1. tetragonal MgCdTe2 (No. 122), +1% uniaxial strain along [001]: PBE energy relative to the unstrained cell 0.233 meV/atom, uniaxial stress, positive in tension 0.229 GPa